Hf5C4O (R-3m); OFR2; calculated VBM–CBM gap 0.0 eV
CaLa2Zn6 (P6/mmm), +0.75% uniaxial strain along [0001]; DFT-r2SCAN; calculated VBM–CBM gap 0.0 eV